Computed values

InGaZnO4 in a low-density amorphous state at 5.24 g/cm³, O atom (bonded to 1 In, 1 Ga and 1 Zn; to 2 In, 1 Ga and 1 Zn without the defect; 3.01 Å from the defect) at interstitial H (charge +1; as a hydroxyl; nearest metals Ga at 2.4 Å, Zn at 2.5 Å, In at 2.9 Å, Zn at 2.9 Å and Zn at 3.0 Å)
functional: LAK on r2SCAN geometries
remark: such values missed their lab check; a learned potential made the glass; includes a lasting rearrangement of the glass
¹⁷O C_Q: 2.79 MHz